First-principles data

When SrCdSn2 (space group Amm2) is calculated with DFT-PBE, the energy of formation is -0.26 eV per atom.
We ran DFT-PBEsol on Zr2Si4CGe5 (space group P3m1, No. 156) and found that its energy of formation is 0.27 eV per atom.
We ran DFT-PBE on K2PdH4 (space group I4/mmm) and found that its energy of formation is -0.30 eV per atom.
We ran DFT-PBEsol on an isolated sheet of PdTaNbTe6 (remark: doubtful: it includes the strain energy of another functional's geometry) and found that its energy of formation is -0.24 eV per atom.